With r2SCAN meta-GGA, we obtain for ThIrB (space group P212121, #19) a net magnetic moment μ of 0.00 μ_B/atom.

With r2SCAN meta-GGA, we obtain for Mg3TiO4 (space group P2/c, #13) a net magnetic moment μ of 0.00 μ_B/atom.

Calculations on Cs3V2Br7 (space group Cmmm, #65) with r2SCAN meta-GGA yield a net magnetic moment μ of 0.00 μ_B/atom.

Calculations on Ba2LaGaTe5 (space group Cmc21, #36) with r2SCAN+rVV10 yield a net magnetic moment μ of 0.00 μ_B/atom.

With r2SCAN+rVV10, we obtain for KAg3S2 (space group Fd-3m, #227) a net magnetic moment μ of 0.00 μ_B/atom.

With r2SCAN meta-GGA, we obtain for Cu2Cd3Ni2O8 (space group C2/m, #12) a net magnetic moment μ of 0.00 μ_B/atom.

Calculations on NaCo2Se2 (space group P-3m1, #164) with r2SCAN meta-GGA yield a net magnetic moment μ of 0.00 μ_B/atom.

Calculations on sulvanite Cu3TaTe4 with DFT (PBE) yield a net magnetic moment μ of 0.00 μ_B/atom.

With r2SCAN+U, we obtain for Ba2NiMnO6 (space group Fm-3m) a net magnetic moment μ of 0.30 μ_B/atom.

With r2SCAN+U+rVV10, we obtain for VOF (space group Pmn21) a net magnetic moment μ of 0.67 μ_B/atom.

With DFT (PBE), we obtain for Li3GdSb2 (space group P-3m1, #164) a net magnetic moment μ of 0.00 μ_B/atom.

Calculations on LiOH·3H2O (space group P1, #1) with r2SCAN+D4 yield a net magnetic moment μ of 0.00 μ_B/atom.

Calculations on SrF2 (space group Pnma) with r2SCAN0 yield a net magnetic moment μ of 0.00 μ_B/atom.

With r2SCAN+rVV10, we obtain for SnS (space group Ama2, #40) a net magnetic moment μ of 0.00 μ_B/atom.

Calculations on Ni12Ga3Sn (space group P4/mmm) with r2SCAN meta-GGA (remark: the magnetic order is undecided) yield a net magnetic moment μ of 0.20 μ_B/atom.

Calculations on half-Heusler ThPtSn with DFT (PBEsol) yield a net magnetic moment μ of 0.00 μ_B/atom.

With DFT (PBE), we obtain for LuBiTeO6 (space group P21212, #18) a net magnetic moment μ of 0.00 μ_B/atom.

Calculations on Li2BaSrBi2 (space group P-3m1) with r2SCAN meta-GGA yield a net magnetic moment μ of 0.00 μ_B/atom.

With DFT (PBE), we obtain for NaCl-type TbN (remark: 4f moments left out) a net magnetic moment μ of 0.00 μ_B/atom. When it is measured, the saturation moment per atom is 3.15 μB (0 K).

Calculations on Li4Fe3O8 (space group P4332) with r2SCAN+U yield a net magnetic moment μ of 0.00 μ_B/atom.

Calculations on PaZrIr6 (space group P4/mmm) with r2SCAN meta-GGA yield a net magnetic moment μ of 0.00 μ_B/atom.

With r2SCAN+U, we obtain for Mn4NF5 (space group C2, #5) a net magnetic moment μ of 0.00 μ_B/atom.

With r2SCAN meta-GGA, we obtain for V2Be3Si (space group R-3m) a net magnetic moment μ of 0.00 μ_B/atom.

Calculations on Cd3Si13P12Cl10 (space group P3, #143) with r2SCAN+rVV10 yield a net magnetic moment μ of 0.00 μ_B/atom.